HSE06-D3(BJ)//r²SCAN+rVV10 predicts that the reaction O-H* + Ru(C6H6)(chd) → O-Ru(C6H6)(chd·H)* (Ru(C6H6)(chd) = (benzene)(1,3-cyclohexadiene)ruthenium) on model SiOCH: methylated a-SiO2, 2.8 Si-CH3 nm⁻², 1.4 OH nm⁻² (A = 1.45 nm² per cell) (remark: r2SCAN+rVV10 missed its lab check on barriers; a lower path may exist; one patch of a glass that a learned potential made; the slab may have a lower form) has a reaction barrier from the adsorbed state of 1.10 eV and a transition-state energy relative to the separated reactants of 0.20 eV.
HSE06-D3(BJ)//r²SCAN+rVV10 gives the reaction CH(CH3)2* → H* + C3H6(g) (β-hydride elimination; the group's β H atom goes to a surface Si atom that is two bonds from its site) at the two atoms of one dimer (Si-CH(CH3)2 and Si-H) on otherwise clean Si(001)-2×1 (2.36 nm² cell) (remark: not checked against measurements; a state with two lone dangling bonds may have a lower, spin-polarized form) an activation barrier of 1.96 eV, a reverse barrier from the adsorbed products of 0.80 eV and an overall activation energy, largest rise from any state to a later one, with desorption included of 1.97 eV.